Formula, Space group, System, Theory, Remark, Result
TiSbTe(100) surface, "Immm, no. 71", 11.1 Å film, HISS, doubtful: it includes the strain energy of another functional's geometry, surface formation energy 1.0 J m-2
Sr2CaGa2P4, "P1, no. 1", -, DFT-HSE06, -, calculated density 3.670 g/cm3; avg. NN distance r_NN 2.575 Å; lattice constant a 6.584 Å; b lattice parameter 8.217 Å; c-axis lattice parameter 8.257 Å; mean bond length at the Sr site for 6-fold coordination 3.125 Å
BaMg2AgSi, "I4mm, no. 107", -, DFT-PBEsol, -, min. optical phonon freq. at Γ (imag. as negative) 92.74 cm-1
Cu2HgIn2S5, "P1, no. 1", "Al substitutional on In (site 1 of 2), 1 in 8", LC-ωPBE+SOC, -, calculated widest band gap in the vicinity of the Fermi level 5.709 eV; calculated gap between the highest occupied and lowest unoccupied levels 5.709 eV
AgBGeO4, I-4, -, MACE-MPA-0+D3(BJ) (machine-learned potential), -, G_H 32.01 GPa; aggregate Young's modulus Y (VRH) 87.90 GPa; elastic constant C11 182.7 GPa; elastic constant C12 84.23 GPa; elastic constant C13 94.11 GPa; elastic constant C33 135.6 GPa
InAl2Sb3(010) surface, "Imm2, no. 44", 6.7 Å film, HSE03, -, conduction band minimum below the vacuum level 4.7 eV
Te2As2S, P-1, "sheet, 2 layers", r²SCAN+D3(BJ)-ATM, -, energy of cleavage 0.3 J m-2
ZnSnBi2, I-42d, "(110) surface, 4.6 Å film", r²SCAN+SOC, -, VBM depth below vacuum 4.4 eV